When a sheet of AuGaTe2 (space group Ibam) (1 layer) is calculated with r²SCAN+D3(BJ), the hole mass (harmonic mean over directions) is 0.261 m_e. We ran PBEsol on Ga2ScIn3N6 (space group P1) (remark: doubtful: it relaxed to a cell whose proportions differ from the given one's by over 8%) and found that its hole mass (harmonic mean over directions) is 0.384 m_e and its energy of mixing from GaIn2N3 and GaSc2N3 in the Imm2 structure is -0.355 meV/atom. We ran r²SCAN on Mg3CdZn2Te3S3 (space group Pm) and found that its hole mass (harmonic mean over directions) is 0.468 m_e. We ran SCAN on Ca3Nb2O8 (space group C2/m) and found that its hole mass (harmonic mean over directions) is 2.527 m_e. When Bi2S2Te (space group R-3m) is calculated with rVV10, the hole mass (harmonic mean over directions) is 0.584 m_e, the shear modulus (Hill average) is 20.50 GPa, the Young's modulus (Hill average) is 52.00 GPa, the elastic constant C11 is 79.16 GPa and the elastic constant C12 is 27.51 GPa. When Rb10CuAuO4Te2 (space group I4/mmm) is calculated with SCAN (remark: doubtful), the hole mass (harmonic mean over directions) is 3.495 m_e. We ran PBEsol+D3(BJ) on Mg2HgZnS4 (space group P3m1) and found that its hole mass (harmonic mean over directions) is 0.434 m_e. When Cs2ZnSnTe4 (space group I-42m) is calculated with PBEsol, the hole mass (harmonic mean over directions) is 0.461 m_e, the shear modulus (Hill average) is 8.93 GPa, the Young's modulus (Hill average) is 22.91 GPa, the elastic constant C11 is 29.58 GPa, the elastic constant C12 is 10.93 GPa and the elastic constant C13 is 7.41 GPa. When SnC2N4 (space group Pn-3m) is calculated with r²SCAN (remark: doubtful), the hole mass (harmonic mean over directions) is 1.909 m_e. We ran rVV10 on a 2D sheet of ZrSe2 (zirconium diselenide) (space group R-3m) (4 layers) (remark: doubtful: the gap is so narrow that the bands may be inverted) and found that its hole mass (harmonic mean over directions) is 0.185 m_e. When YLuCl6 (space group Fm-3m) is calculated with r²SCAN (remark: doubtful), the hole mass (harmonic mean over directions) is 1.846 m_e. When Al2In4PAs5 (space group P1) is calculated with r²SCAN, the hole mass (harmonic mean over directions) is 0.215 m_e and the energy of mixing from In6PAs5 and Al6PAs5 in the R3 structure is 6.377 meV/atom. When CdHgZnS3 (space group C2) is calculated with r²SCAN, the hole mass (harmonic mean over directions) is 0.704 m_e. We ran r²SCAN on InGa4PAs4 (space group Imm2) and found that its hole mass (harmonic mean over directions) is 0.136 m_e. We ran PBEsol on Lu3InO6 (space group R-3) (remark: doubtful) and found that its hole mass (harmonic mean over directions) is 2.665 m_e. We ran r²SCAN on Ga5P4Sb (space group I-4) and found that its hole mass (harmonic mean over directions) is 0.202 m_e. We ran PBEsol+D3(BJ) on a 2D sheet of Bi2O2BrI (space group P4mm) (2 layers) and found that its hole mass (harmonic mean over directions) is 0.481 m_e. When CaBiS2Cl (space group C2/m) is calculated with BEEF-vdW, the hole mass (harmonic mean over directions) is 1.989 m_e. We ran r²SCAN on TlIn3ZrTe4 (space group P-1) (remark: doubtful: the gap is so narrow that the bands may be inverted) and found that its hole mass (harmonic mean over directions) is 0.469 m_e. When TlCl2Br (space group Cm) is calculated with vdW-DF-cx (remark: doubtful), the hole mass (harmonic mean over directions) is 3.247 m_e. When SrMg5P4 (space group P-3m1) is calculated with r²SCAN+D3(BJ)-ATM, the hole mass (harmonic mean over directions) is 0.364 m_e. When MnPdO4 (space group C2/m) is calculated with HSE06 (remark: not the ground state), the hole mass (harmonic mean over directions) is 1.780 m_e and the largest spin moment on one atom is 2.841 μB. When Pb8Sn2Se3S3Te4 (space group Amm2) is calculated with r²SCAN, the hole mass (harmonic mean over directions) is 0.213 m_e. When a 2D sheet of UB2O6 (uranyl metaborate) (space group C2/c) (2 layers) is calculated with PBEsol+U+D4 (remark: doubtful: the result may have an error that comes from the set-up or the analysis), the hole mass (harmonic mean over directions) is 1.184 m_e. We ran r²SCAN+D3(BJ) on InSbSTe2 (space group Pm) and found that its hole mass (harmonic mean over directions) is 0.465 m_e. We ran r²SCAN on SrAg2Te2 (space group I4/mmm) and found that its hole mass (harmonic mean over directions) is 0.446 m_e. We ran v2-sregTM on HfTeSCl2 (space group Cm) and found that its hole mass (harmonic mean over directions) is 0.658 m_e and its median energy of the optical transitions is 4.388 eV. We ran PBEsol on CsRbPdH4 (space group P-4n2) (remark: doubtful) and found that its hole mass (harmonic mean over directions) is 7.987 m_e. We ran PBEsol on W2AlInO8 (space group P-3m1) and found that its hole mass (harmonic mean over directions) is 2.041 m_e. We ran r²SCAN on ZnCd7SeTe7 (space group Pmm2) and found that its hole mass (harmonic mean over directions) is 0.215 m_e, its median energy of the optical transitions is 4.672 eV and its energy of mixing from Zn8SeTe7 and Cd8SeTe7 in the Pmm2 structure is 12.38 meV/atom. We ran rVV10 on Hf2Ti2SnS10 (space group C2/m) and found that its hole mass (harmonic mean over directions) is 0.693 m_e. When a 2D sheet of ScSbSeTe2 (space group C2/m) (1 layer) is calculated with r²SCAN+D3(BJ), the hole mass (harmonic mean over directions) is 0.460 m_e.